Within PET-OMAD-S (machine-learned potential), trigonal Sn3N4 in No. 159 is found to have an arithmetic mean of the Voigt and Reuss shear moduli of 46.76 GPa, a Hill-averaged Young's modulus of 124.9 GPa, a stiffness matrix element C11 of 186.3 GPa, a stiffness matrix element C12 of 97.76 GPa, a stiffness matrix element C13 of 92.94 GPa and a stiffness matrix element C33 of 202.0 GPa. When Sn3N4 (γ, spinel, Fd-3m) is measured, the shear modulus is 64 GPa (nanoindentation).
MgIn3 in Pm-3m was studied in DFT (LDA), where its volume per atom equals 22.9 Å^3/atom.